DFT results

Within TM, the point defect Re_Nb in Nb1 S1 (space group P3m1) (1 out of 18) is found to have a DOS within ~0.4 eV of E_F of 0.612 states/eV per atom.
Within EAM (force field), the (100) surface of Co1 Ni2 W1 (space group I4/mmm) (3.5-Å-thick slab) is found to have a surface energy per unit area of 2.2 J/m^2.
Within rVV10, the neutral point defect V_Cu in Ca1 Cu4 Mg2 (space group I4/mmm) (28-atom supercell, referenced to the pure elements) (remark: doubtful: it includes the strain energy of another functional's geometry) is found to have a defect formation energy of 0.6 eV.
The (010) surface of In2 Mg1 Pd1 Pt2 Zr3 (space group Amm2) (13.1-Å-thick slab) was studied in SevenNet-0 (machine-learned potential), where its surface energy per unit area equals 1.2 J/m^2.